{"formula": "BiSn4Ga2As", "sg": "Aem2", "case": "+3.6% biaxial (001) strain at constant perpendicular cell length", "xc": "PET-OMat-S (machine-learned potential)", "strain-induced change in total energy [meV per atom]": 20.36, "average in-plane stress (tensile positive) [GPa]": 2.529}
{"formula": "PtSeO4", "sg": "Cmcm", "case": "at 7.5 GPa", "xc": "DD-RSH-CAM", "theoretical direct gap Eg,dir [eV]": 2.518}
{"formula": "Sn3Zr6N2", "sg": "C2/m", "xc": "MACE-MPA-0 (machine-learned potential)", "remark": "without LO-TO splitting", "top zone-centre optical mode [cm-1]": 421}
{"formula": "SnCoMnTi", "sg": "F-43m", "xc": "HSE06", "formation energy per atom [eV per atom]": 0.12}